DFT results

[HSE06 fit to orders, Monte Carlo] Co2AlRh3S8 (R-3m), transition: Néel: Néel temperature from HSE06 energy mapping = 55 K
[HSE06 fit to orders, Monte Carlo] BiFeO3 (Cc), transition: Néel: Néel temperature from HSE06 energy mapping = 295 K; vs experiment: BiFeO3 (R3c): Néel temperature 643 K (bulk form)